DFT results

Compound	Method	Remark	Hopping barrier along the easiest diffusion direction [eV]
isolated P adatom on Cu(100)	RPBE	the same calculation in r2SCAN+rVV10 missed its lab check on barriers	1.069
single Mo adatom on Ru(0001) with Al in a quarter of its top layer	r²SCAN+rVV10	not checked against measurements; the program warned about an electronic state; the slab's magnetism may be an artefact; the added element's arrangement is assumed	1.410